Calculated properties

| Crystal | Space group | System | Method | Result |
|---|---|---|---|---|
| Ba12 O15 Ru2 | C2/m, No. 12 | - | r2SCAN | magnetic moment per atom 0.03 μ_B/atom |
| Mg8 Rh4 Sr3 | Fm-3m, No. 225 | neutral Va_Rh, Rh-rich | r2SCAN | formation energy 0.13 eV |
| D019 YAl3(10-11) surface | P6_3/mmc, No. 194 | - | r2SCAN | WF 4.04 eV |
| Al4 Be1 C9 Mg3 Si4 | Cmcm, No. 63 | - | LDA | magnetic moment per atom 0.00 μ_B/atom |